First-principles data

gaseous Cr(OH), name: hydroxochromium by ωB97X-D3(BJ) => r(Cr-O) 1.832 Å
gaseous CrOCl3⁺, singlet, cation of: trichlorooxochromium by ωB97X-D3(BJ) => r(Cr-O) 1.495 Å, distance from the chromium centre to a ligand chlorine atom 2.028 Å, smallest angle between two Cr–Cl bonds at the same Cr atom 110 degrees, largest ∠Cl–Cr–Cl 111 degrees, Cl–Cr–O angle 108 degrees
gaseous CrOBr3⁻, triplet, anion of: tribromooxochromium by ωB97X-D3(BJ) => r(Cr-O) 1.537 Å, distance from the chromium centre to a ligand bromine atom 2.370 Å, θ_Br-Cr-Br 106 degrees, Br–Cr–O angle 112 degrees